- rock-salt InP (No. 225): PBEsol bulk modulus 86 GPa [measured: bulk modulus = 130 GPa (NaCl, high-pressure phase, extrapolated to zero pressure, ADXD)]
- Cu3 Mn1 N1 (No. 123): SevenNet-l3i5 (machine-learned potential) (remark: not the ground state) bulk modulus 185 GPa
- pyrite-type PdS2 (Pa-3): LDA bulk modulus 127 GPa
- Al5NP3As (Imm2): GFN1-xTB (tight binding) bulk modulus 72 GPa
- Rb2Cs2Se3S3 (Cm): PET-MAD-S 1.6 (machine-learned potential) bulk modulus 15 GPa
- 4H-SnS2 (P63mc): PBE+D3(BJ) bulk modulus 36 GPa [measured: SnS2 (P-3m1): bulk modulus = 27.9 GPa]
- Ga2AlN3 (Immm): PBEsol bulk modulus 243 GPa
- La2Y2Si3 (P-6m2): PET-OMAD-S (machine-learned potential) bulk modulus 53 GPa
- Cd2 S1 Se1 (No. 123): LDA bulk modulus 85 GPa
- Ge9 Si1 (No. 119): GFN1-xTB (tight binding) bulk modulus 69 GPa
- Mo2Se3Te (Imm2): PET-MAD-S 1.6+D3(BJ) (machine-learned potential) bulk modulus 41 GPa
- B2 MgSc (No. 221): WC bulk modulus 51 GPa